Crystal & Symmetry & System & Functional & Remark & Result \\
\hline
initially bare TiN(100), after adsorbing 1.4 I per nm² & - & 0.71 nm² cell & RPBE//r2SCAN+rVV10 & - & WF 4.40 eV; work function shift with respect to the unmodified surface 1.77 eV \\
I-covered Rh(111) at a coverage of 4.0 I atoms/nm², starting from the clean surface & - & surface unit cell of 0.75 nm² & r2SCAN+rVV10 & r2SCAN+rVV10's magnetism here may be an artefact; this method missed its lab check on level shifts & WF 4.40 eV; work function shift with respect to the unmodified surface -0.84 eV \\
ZrSi$_{2}$ (zirconium disilicide) & Cmcm, no. 63 & free-standing [001] NW (diameter 0.42 nm), modeled as a periodic ZrSi$_{2}$ cell of 3 atoms & r2SCAN & this method missed its lab check on elements' work functions; magnetic here, unlike the bulk, perhaps spuriously & work function Φ 4.02 eV \\
Ti (titanium) & P6$_{3}$/mmc, no. 194 & free-standing [2$\bar{1}$$\bar{1}$0] NW (diameter 1.03 nm), 14 atoms per unit cell & PBEsol on rescaled r2SCAN geometries & this method missed its lab check on elements' work functions & work function Φ 3.80 eV \\
initially clean NiSi(010) (Pnma setting, b the shortest axis) after adsorption of 10.6 S/nm² & - & surface unit cell of 1.13 nm² & RPBE//r2SCAN+rVV10 & a rebuilt layer, which a real surface needn't reach; the starting surface has a lower form & WF 5.24 eV; work function shift with respect to the unmodified surface 0.69 eV \\
H-covered Mo(100) at a coverage of 1.3 H atoms/nm², starting from the clean surface & - & surface unit cell of 0.79 nm² & RPBE//r2SCAN+rVV10 & r2SCAN+rVV10 missed its lab check on level shifts; r2SCAN+rVV10's magnetism here may be an artefact & WF 4.05 eV; work function shift with respect to the unmodified surface 0.14 eV \\
an adlayer of CO on Al-terminated Ni2Al3(10-11) & - & 1.21 nm² cell & rev-vdW-DF2 & lies above a mixture of thinner and denser layers in rev-vdW-DF2 & eΦ at an adsorbate coverage of 8.3 per nm² 4.87 eV; mean Bader charge per adsorbate at 8.3 per nm² -0.73 e \\
Cu$_{2}$Al$_{3}$ intermetallic & P$\bar{3}$m1, no. 164 & substrate-free layer, 0.78 nm thick, parallel to the (10$\bar{1}$0) plane, 7-atomic-layer slab with two Al-terminated surfaces & r2SCAN & this method missed its lab check on elements' work functions & work function Φ 4.43 eV \\
Ni (nickel) & Fm$\bar{3}$m, no. 225 & free-standing [110] NW (diameter 0.46 nm), 4 atoms per unit cell & r2SCAN on rescaled PBEsol geometries & this method missed its lab check on elements' work functions & work function Φ 4.32 eV \\
adlayer of hfac on Ir(100) & - & 1.86 nm² cell, hfac: hexafluoroacetylacetonate & rev-vdW-DF2 & - & eΦ at an adsorbate coverage of 2.1 per nm² 6.26 eV; mean Bader charge per adsorbate at 2.1 per nm² -1.04 e; eΦ at an adsorbate coverage of 2.7 per nm² 6.04 eV; mean Bader charge per adsorbate at 2.7 per nm² -0.82 e \\
NbAs & I41md & free-standing 2.95 nm thick (001) film, 20 atomic layers, unlike faces with the top one Nb-terminated, with 8.3 O atoms/nm² adsorbed in an ordered layer on the top face & PBEsol on rescaled r2SCAN geometries & this method missed its lab check on elements' work functions & average work function of the top and bottom surfaces 5.16 eV \\
I/ZrN(100) with 1.2 I atoms nm⁻² adsorbed on the originally clean surface & - & surface unit cell of 0.84 nm² & RPBE//r2SCAN+rVV10 & - & WF 3.70 eV; work function shift with respect to the unmodified surface 1.57 eV \\
Ag & Fm-3m & free-standing 1.19 nm thick (111) film, 5 atomic layers, with 6.9 H atoms/nm² adsorbed in an ordered layer on the top face & RPBE on rescaled r2SCAN geometries & this method missed its lab check on elements' work functions & average work function of the top and bottom surfaces 4.33 eV \\
PtAl & P213 & free-standing 1.22 nm thick (100) film, 10 atomic layers, both faces Al/Pt-terminated and cut 0.92 Å above the next Al/Pt layer, with 4.2 O atoms/nm² adsorbed in an ordered layer on the top face & r2SCAN & this method missed its lab check on elements' work functions & average work function of the top and bottom surfaces 4.88 eV \\
initially bare Au(100), after adsorbing 5.9 I per nm² & - & 1.34 nm² cell & r2SCAN+rVV10 & this method missed its lab check on level shifts & WF 5.33 eV; work function shift with respect to the unmodified surface 0.21 eV \\
Co (cobalt metal) & P6$_{3}$/mmc, no. 194 & free-standing [0001] NW (diameter 1.34 nm), 54 atoms per unit cell & r2SCAN on rescaled PBEsol geometries & this method missed its lab check on elements' work functions & work function Φ 4.58 eV \\
OsAl intermetallic & Pm$\bar{3}$m, no. 221 & substrate-free layer, 1.12 nm thick, parallel to the (111) plane, 13-atomic-layer slab with two Al-terminated surfaces & PBEsol on rescaled r2SCAN geometries & this method missed its lab check on elements' work functions & work function Φ 4.80 eV \\
F-covered W(100) at a coverage of 2.5 F atoms/nm², starting from the clean surface & - & surface unit cell of 0.80 nm² & rev-vdW-DF2//r2SCAN+rVV10 & r2SCAN+rVV10 missed its lab check on level shifts; r2SCAN+rVV10's magnetism here may be an artefact & WF 5.01 eV; work function shift with respect to the unmodified surface 0.44 eV \\
I-covered Ru(10$\bar{1}$0) at a coverage of 2.2 I atoms/nm², starting from the clean surface & - & surface unit cell of 0.92 nm² & RPBE//r2SCAN+rVV10 & r2SCAN+rVV10 missed its lab check on level shifts; r2SCAN+rVV10's magnetism here may be an artefact & WF 4.55 eV; work function shift with respect to the unmodified surface -0.02 eV \\
ScAl intermetallic & Pm$\bar{3}$m, no. 221 & free-standing [110] NW (diameter 1.01 nm), modeled as a periodic Al$_{10}$Sc$_{10}$ cell of 20 atoms & r2SCAN & this method missed its lab check on elements' work functions; magnetic here, unlike the bulk, perhaps spuriously; counted from a Fermi level inside its gap & work function Φ 3.53 eV \\